Simulation summary

LuPt2Au (space group P4/mmm) by phonons alone in PBEsol, at 300 K => mean free path of electrons at 300 K 98.7 nm
Hf2BiP (space group P63/mmc) by phonons alone in r²SCAN, at 300 K => mean free path of electrons at 300 K 14.6 nm
LuSi (space group Cmcm) by phonons alone in PBEsol, at 300 K => mean free path of electrons at 300 K 9.1 nm
CsCl-type LiPd (space group Pm-3m) by phonons alone in r²SCAN, at 300 K => mean free path of electrons at 300 K 41.7 nm
PdCuAuZn (space group Pmmm) by phonons alone in PBEsol, at 300 K => mean free path of electrons at 300 K 31.5 nm
YMgZn2 (space group Fm-3m) by phonons alone in PBEsol, at 300 K => mean free path of electrons at 300 K 11.6 nm
LuNiPH (space group P4/nmm) by phonons alone in PBEsol, at 300 K => mean free path of electrons at 300 K 5.7 nm
LiLaSb2 (space group I4/mmm) by phonons alone in PBEsol, at 300 K => mean free path of electrons at 300 K 9.4 nm
YAgSb2 (space group P4/nmm) by phonons alone in PBEsol, at 300 K => mean free path of electrons at 300 K 11.1 nm
Ti4Hg2ON (space group P-3m1) by phonons alone in PBEsol, at 300 K => mean free path of electrons at 300 K 9.1 nm
Ac2Ni2Cl (space group P-6m2) by phonons alone in PBEsol, at 300 K => mean free path of electrons at 300 K 3.5 nm
LaMgRhIn4 (space group P4/mmm) by phonons alone in PBEsol, at 300 K => mean free path of electrons at 300 K 11.6 nm
BaPtP (space group P-6m2) by phonons alone in PBEsol, at 300 K => mean free path of electrons at 300 K 3.5 nm
SrAuSiH (space group P3m1) by phonons alone in PBEsol, at 300 K => mean free path of electrons at 300 K 7.6 nm
ThMgGe (space group I4/mmm) by phonons alone in PBEsol, at 300 K => mean free path of electrons at 300 K 12.4 nm
YCuSi (space group P-6m2) by phonons alone in PBEsol, at 300 K => mean free path of electrons at 300 K 5.8 nm
Sc2AsTe (space group P63/mmc) by phonons alone in PBEsol, at 300 K => mean free path of electrons at 300 K 7.8 nm
Nb2CN (space group P-6m2) by phonons alone in PBEsol, at 300 K => mean free path of electrons at 300 K 6.0 nm
CsSc3Bi2Te2 (space group R-3m) by phonons alone in PBEsol, at 300 K => mean free path of electrons at 300 K 14.0 nm
Ti2VFe4Al (space group P4/mmm) by phonons alone in PBEsol, at 300 K => mean free path of electrons at 300 K 42.0 nm
CaCoRuAs2 (space group I-4m2) by phonons alone in PBEsol, at 300 K => mean free path of electrons at 300 K 3.5 nm
La2YbPd2 (space group Cmmm) by phonons alone in PBEsol, at 300 K => mean free path of electrons at 300 K 4.2 nm
CaIr2Ge2 (space group I4/mmm) by phonons alone in PBEsol, at 300 K => mean free path of electrons at 300 K 12.0 nm
LaSnH (space group Cmcm) by phonons alone in PBEsol, at 300 K => mean free path of electrons at 300 K 10.1 nm
NaHfZrTe3 (space group R3m) by phonons alone in PBEsol, at 300 K => mean free path of electrons at 300 K 4.2 nm
ScRuTe (space group F-43m) by phonons alone in r²SCAN, at 300 K => mean free path of electrons at 300 K 3.3 nm
ZrSi2 (space group Cmcm) by phonons alone in PBEsol, at 300 K => mean free path of electrons at 300 K 16.5 nm
Ba2PdPt (space group Pmma) by phonons alone in PBEsol, at 300 K => mean free path of electrons at 300 K 18.3 nm
Mg6HgCd2 (space group P-62m) by phonons alone in PBEsol, at 300 K => mean free path of electrons at 300 K 16.4 nm
LiTc3Pd2 (space group P-6m2) by phonons alone in PBEsol, at 300 K => mean free path of electrons at 300 K 3.8 nm
Be2Zn2P3 (space group I-4m2) by phonons alone in PBEsol, at 300 K => mean free path of electrons at 300 K 6.0 nm
CsLa2Te3 (space group P-3m1) by phonons alone in PBEsol, at 300 K => mean free path of electrons at 300 K 5.6 nm